Q: What does DFT (r2SCAN) give for Hf2CoIn (Fm-3m)?
A: The modulus of elasticity in shear is 47 GPa and the E is 126 GPa.